DFT results

α-cristobalite SiO2(101) with 4.9 single silanols per nm², reaction O-SiH2(NHtBu)* + NH2 → O-SiH(NHtBu)* + NH3 (hydrogen abstraction by a radical; following O-H* + SiH2(NHtBu)2 → O-SiH2(NHtBu)* + tBuNH2; the grafted Si is bonded to one O of the surface), 1.63 nm² cell by HSE06-D3(BJ)//r²SCAN+rVV10 => slab LUMO energy relative to vacuum after the reaction step (any gaseous product removed) -2.42 eV
hydroxylated monoclinic-phase HfO2(-111) at 2.3 terminal plus 2.3 bridging OH per nm², reaction O-AlMe2* + H2O → O-AlMe(OH)* + CH4 (co-reactant's ligand exchange; following O-H* + AlMe3 → O-AlMe2* + CH4; the grafted Al is bonded to one O and one OH of the surface), 1.31 nm² supercell by HSE06-D3(BJ)//r²SCAN+rVV10 => slab LUMO energy relative to vacuum after the reaction step (any gaseous product removed) -1.65 eV
H-terminated Si(001)-(2×1), reaction CH3(g) + H* → CH4(g) (abstraction by a radical) at a surface Si atom, 2.36 nm² supercell by HSE06-D3(BJ)//r²SCAN+rVV10 (remark: its k-points omit Γ, so the gap may be too wide) => slab LUMO energy relative to vacuum after the reaction step (any gaseous product removed) -3.76 eV
hydroxylated monoclinic ZrO2(-111), with 4.5 bridging OH per nm², reaction O-H* + AlMe2(OiPr) → O-AlMe(OiPr)* + CH4 (first ligand exchange), 1.33 nm² supercell by HSE06-D3(BJ)//r²SCAN+rVV10 => slab LUMO energy relative to vacuum after the reaction step (any gaseous product removed) -1.67 eV
Ge(110):H (1 H per top Ge), etch step (*Ge)(*GeH)2GeH + N2O(g) → (*GeH)2GeH-O-*Ge + N2(g) (N2O inserting O into the Ge-Ge back bond), 1.36 nm² surface cell by HSE06-D3(BJ)//r²SCAN+rVV10 (remark: its k-points omit Γ, so the gap may be too wide) => lowest unoccupied energy level of the slab relative to vacuum after the reaction step and removal of any gaseous product -2.66 eV
Si0.5Ge0.5(100)-(2×1), with one H on each dimer atom, etch step (*Ge)2(*SiH)Ge• + HCl(g) → (*Ge)2(*SiH)GeCl + H(g) (the dangling bond taking Cl from HCl), 1.22 nm² cell by r²SCAN+rVV10 (remark: its k-points omit Γ, so the gap may be too wide; one random arrangement of the alloy) => lowest unoccupied energy level of the slab relative to vacuum after the reaction step and removal of any gaseous product -3.72 eV